An O atom (neighbours Zn at 1.86 Å (which has 3 O), Ga at 1.87 Å (4 O), Ga at 1.97 Å (4 O); 2.21 Å from the defect) at an O vacancy (charge +2; the missing O was bonded to 1 Ga and 3 Zn; nearest metals Ga at 2.1 Å, Zn at 2.2 Å, Zn at 2.4 Å, Zn at 3.1 Å and Zn at 3.1 Å) in amorphous Ga-Zn mixed oxide with a molar Ga-to-Zn ratio of 1:2 (1 eV broadening, energy scale calibrated to ZnO's measured peak) was studied in r²SCAN with half a core hole (remark: not checked against measurements; a learned potential made the glass), where its absolute height of the 1st of 2 peaks in the oxygen K-edge absorption spectrum equals 1.22 Mb and its O K-edge XANES peak height (absolute cross section, 2nd of 2 peaks) equals 0.54 Mb.
Within optB88-vdW//rev-vdW-DF2, the reaction Rh(acac)(cod)* → Rh(cod)* + acac* on Rh(211) precovered with 7.9 O per nm² (1.78 nm² cell, acac: acetylacetonate, cod: 1,5-cyclooctadiene) (remark: the same calculation in rev-vdW-DF2 missed its lab check on clean surfaces' barriers; the clean surface was searched harder than the layer; only an estimate, as no saddle converged; it binds differently on the clean surface) is found to have a transition-state destabilisation relative to the clean surface, both energies referenced to the gas (positive = less stable) of 1.73 eV.
The band of the antisymmetric C-H stretch of CH3 bonded to N (2 modes per cell) at the reacting site before the step SiMe3* → SiMe2* + Me* (earlier: SiMe3(NMe2) dissociates at its bond to NMe2) on bare Ir(111) (1.0 nm² cell) was studied in r²SCAN+rVV10, where its avg. bond length (stretching bonds) equals 1.096 Å and its longitudinal interatomic force constant (Cartesian IFC) of the bond equals 29.0 eV/Å².
Within HSE06 on r²SCAN+rVV10 geometries, ZrO2 (polar orthorhombic Pca2₁) doped with In on 6.25% of the cation sublattice and charge-balanced by vacancies on 1.56% of O sites ((001) film at 0% biaxial strain, one quasi-random Zr30In2O63 cell, uniform polarization reversal with oxygen crossing the cation planes, through Pbcm) is found to have a calculated band gap Eg (at the transition state) of 4.86 eV.
Within PBEsol, rock-salt MgO co-substituted on the Mg site by 1 Ga and 1 Li in 16 formula units (lowest arrangement found, stress-free, space group I4/mmm, pseudocubic axes a ≤ b ≤ c) (remark: the same calculation in r2SCAN+rVV10 missed its lab check) is found to have a soft-mode frequency along the a axis of 357 cm^-1, a soft phonon frequency for polarization along b of 357 cm^-1, a soft-mode wavenumber along c of 355 cm^-1, a soft-mode dielectric strength normalised to the sum over all polar phonons (E ∥ a) of 0.18, a relative weight of the soft mode in the phonon part of the permittivity (E ∥ b) of 0.18 and a c-axis soft-mode contribution normalized to the c-axis ionic dielectric constant of 0.26.
B on Si's site next to interstitial K in α-quartz SiO2 (space group P3221) (charge +1, spin 1/2, about C1 symmetry, nucleus: O with 1 Si at 1.65 Å and 1 K at 2.44 Å, with the most spin) was studied in DD-PBE0 on HSE06 geometries, where its isotropic ¹⁷O HFCC equals -50.3 MHz, its axial component of the ¹⁷O hyperfine tensor, (A∥ − A_iso)/2 equals -137 MHz, its quadrupolar coupling constant χ of oxygen-17 equals -16.1 MHz and its integrated spin magnetization in the atom's Voronoi volume equals 0.938 electrons.
N on O's site next to Zr on Hf's site in HfO2 (space group Pca21) (charge 0, spin 1/2, on the O site with 3 Hf at a mean 2.10 Å, about C1 symmetry, nucleus: O with 3 Hf at 2.04 to 2.14 Å, 2.81 Å from the atom with the most spin) was studied in PBEsol on HSE06 geometries (remark: the electron may be partly the host's own), where its isotropic ¹⁷O HFCC equals -8.23 MHz, its axial component of the ¹⁷O hyperfine tensor, (A∥ − A_iso)/2 equals -4.84 MHz, its quadrupolar coupling constant χ of oxygen-17 equals 1.74 MHz and its integrated spin magnetization in the atom's Voronoi volume equals 0.029 electrons.
an Pt-atom interstitial in amorphous SiCN:H film material with hydrogen concentration of 39 at.% (mean over cells' lowest sites) was studied in PBEsol on r²SCAN geometries (remark: not checked against measurements; the glass is a bond-switching model), where its transition level ε(2+/0) measured from the VBM equals 0.42 eV and its transition level ε(0/-) measured from the VBM equals 2.86 eV.
the second intermediate in the NH3-assisted hydrolysis of the Si–N bond of Si(NHSiH3)2(NH2)-NH2 (silicon nitride cluster model) in aqueous solution (3 further explicit waters, etchant at 1 mol/L, associative path; at this point: adduct) was studied in ωB97M-V/SMD//B3LYP-D4, where its WBI(Si–N_leaving) equals 0.34, its IAO net charge q(Si) of the central atom equals 1.72 e, its IAO partial charge of the leaving nitrogen atom equals -0.77 e and its Wiberg index of the Si–O bond just formed equals 0.69.
Within harmonic transition-state theory on rev-vdW-DF2, *HCOOH → *CHOH + *O on N(CH3)2*-precovered Mo(110), 2.7 N(CH3)2* nm⁻² (1.12 nm² cell) (remark: this method missed its lab check on clean surfaces' barriers; the barrier may be too high, as the path starts above the reactants' lowest state) is found to have a log10 of the forward rate constant in s⁻¹ at 200 °C of 10.0, a log10 of the forward rate constant in s⁻¹ at 300 °C of 10.6, a log10 of the forward rate constant in s⁻¹ at 400 °C of 11.1 and a log10 of the reverse rate coefficient in s⁻¹ per surface site at 300 °C, for unit coverages of the reacting species of -1.9.
An O atom (bonded to 3 In and 1 Ga; 2.37 Å from the defect) at an O vacancy holding one H (charge -1; as H on metal; the missing O was bonded to 2 In and 1 Ga; nearest metals Ga at 1.6 Å, In at 1.6 Å, In at 2.8 Å, Ga at 3.2 Å and Zn at 3.5 Å) in In-Ga-Zn oxide (amorphous, 2:1:2 metal atomic ratio) was studied in LAK on r²SCAN geometries (remark: such values missed their lab check; a learned potential made the glass; it may ionize in a larger cell; metals trap two of the electrons, and in HSE06 such forms are almost never as stable as charge +1), where its C_Q (e²qQ/h) of ¹⁷O equals -1.10 MHz.
Within PBEsol on HSE06 geometries, Co on the Hf site (CoHf) in ZrHfO4 (space group Pc, No. 7) (polar orthorhombic phase, Hf and Zr in alternate (001) planes, charge -3, spin 1, about C1 symmetry, nucleus: Zr with 7 O at 1.97 to 2.29 Å, 3.15 Å from the atom with the most spin) (remark: hardly checked against measurements for such a metal; the isotropic part lacks core polarization) is found to have a ⁹¹Zr dipolar hyperfine term T (A∥ = a_iso + 2T) of 0.88 MHz.